First-principles data

When a PtGe64(01-12) slab in R-3m is calculated with DFT (PBEsol), the electron work function is 4.58 eV.